We ran r2SCAN+rVV10 on the reaction O-[C4H12NSi]* + HfCl4 → O-HfCl3* + [C4H12NSi]Cl at a full inhibitor layer of bis(dimethylamino)dimethylsilane (bound by SiMe2(NMe2)2 + H* → SiC4H12N* + C2H7N; 1.4 per nm²) on Cu2O(100) slab with 5.6 bridge-bonded OH per nm² (native Cu oxide model) (1.43 nm² periodic slab model) and found that its reacting Si-Cl distance at the transition state is 2.35 Å, its reacting Hf-O distance at the transition state is 2.06 Å, its reacting Si-O distance at the transition state is 2.56 Å and its reacting Hf-Cl distance at the transition state is 2.78 Å. We ran r2SCAN+rVV10 on the reaction O-[C3H9Si]* + MoCl5 → O-MoCl4* + [C3H9Si]Cl at a full inhibitor layer of (dimethylamino)trimethylsilane (bound by SiMe3(NMe2) + H* → SiC3H9* + C2H7N; 3.0 per nm²), less one molecule per cell, on hydroxylated m-ZrO2(-111) surface (4.5 bridging OH/nm²) (1.33 nm² periodic slab model) (remark: an unconfirmed saddle; other bonds change too) and found that its reacting Si-Cl distance at the transition state is 2.39 Å, its reacting Mo-O distance at the transition state is 1.75 Å, its reacting Si-O distance at the transition state is 1.99 Å and its reacting Mo-Cl distance at the transition state is 2.52 Å. When the reaction O-[C4H12NSi]* + WCl5 → O-WCl4* + [C4H12NSi]Cl at a full inhibitor layer of bis(dimethylamino)dimethylsilane (bound by SiMe2(NMe2)2 + H* → SiC4H12N* + C2H7N; 2.1 per nm²), less one molecule per cell, on amorphous SiO2 with 4.1×10¹⁴ OH/cm² (1.45 nm² periodic slab model) is calculated with r2SCAN+rVV10 (remark: one patch of a glass that a learned potential made; the reference layer relaxed to a lower form; the slab has a lower form), the reacting Si-Cl distance at the transition state is 2.36 Å, the reacting W-O distance at the transition state is 2.18 Å, the reacting Si-O distance at the transition state is 2.20 Å and the reacting W-Cl distance at the transition state is 2.51 Å. We ran r2SCAN+rVV10 on the reaction O-[C4H12NSi]* + HfCpCl3 → O-Hf(C5H5)Cl2* + [C4H12NSi]Cl (HfCpCl3 = trichloro(cyclopentadienyl)hafnium) at a full inhibitor layer of bis(dimethylamino)dimethylsilane (bound by SiMe2(NMe2)2 + H* → SiC4H12N* + C2H7N; 1.7 per nm²), less one molecule per cell, on amorphous HfO2 with 6.7 OH per nm² (1.19 nm² cell) (remark: one patch of a glass that a learned potential made) and found that its reacting Si-Cl distance at the transition state is 2.27 Å, its reacting Hf-O distance at the transition state is 1.96 Å, its reacting Si-O distance at the transition state is 2.37 Å and its reacting Hf-Cl distance at the transition state is 2.75 Å.